## Nb2 Re1 S8 Zr1 [P3m1], +2.25% shear strain between [1-100] and [11-20]
r²SCAN+D3(BJ) results
average nearest-neighbour interatomic distance: 2.467 angstrom
shortest Zr–neighbor distance in the first coordination shell: 2.515 angstrom
largest Zr–ligand distance in the first coordination shell: 2.539 angstrom

## As1 Nb1 [I4₁md], +3.38% shear strain between [001] and [110]
DFT-r2SCAN results
average nearest-neighbour interatomic distance: 2.608 angstrom
shortest Nb–neighbor distance in the first coordination shell: 2.608 angstrom
largest Nb–ligand distance in the first coordination shell: 2.645 angstrom

## Pt4CoNi [P4/nmm], +3% shear strain between [110] and [001]
DFT-PBEsol results
average nearest-neighbour interatomic distance: 2.563 angstrom
shortest Pt–neighbor distance in the first coordination shell: 2.555 angstrom
largest Pt–ligand distance in the first coordination shell: 2.894 angstrom

## Al2 Ru7 [P-3m1], on the lattice of Fe7Al2
DFT-PBEsol results
average nearest-neighbour interatomic distance: 2.384 angstrom
Ru-site bond distance averaged over the first neighbor shell: 2.543 angstrom

## Cs1 Hg1 Se3 Y1 [Cmcm], +1.5% uniaxial strain along [010], other dimensions held
DFT-HSE06 results
average nearest-neighbour interatomic distance: 2.860 angstrom
shortest Cs–neighbor distance in the first coordination shell: 3.729 angstrom
largest Cs–ligand distance in the first coordination shell: 4.275 angstrom

## Co7 Sn1 [Fm-3m], +2.4% uniaxial strain along [110], other dimensions held
DFT-PBEsol results
average nearest-neighbour interatomic distance: 2.529 angstrom
shortest Co–neighbor distance in the first coordination shell: 2.529 angstrom
largest Co–ligand distance in the first coordination shell: 2.590 angstrom

## Ir3 Mn4 Pt1 Sn4 [P-43m], spins up-up-down-down
DFT-PBEsol results
average nearest-neighbour interatomic distance: 2.624 angstrom

## Pt4 Se8 Te2 Zr1 [P3m1], on the lattice of VPt4Se8Te2
rVV10 results
average nearest-neighbour interatomic distance: 2.621 angstrom
⟨d_NN⟩ (Zr site, 6-fold coordination): 2.816 angstrom